Simulation summary

| Compound | System | Method | Wiberg bond order from Zn to the ligand's sulfuryl O | Lowest Wiberg bond order from Zn to water | Highest Wiberg bond order from Zn to water |
|---|---|---|---|---|---|
| [Zn(SO4)(H2O)5] species in an aqueous medium | octahedral, singlet, ligand bound by 1 sulfuryl O; ligand, in any protonation state: sulfate | ωB97M-V/SMD//B3LYP-D4 with no outer waters | 0.14 | 0.10 | 0.11 |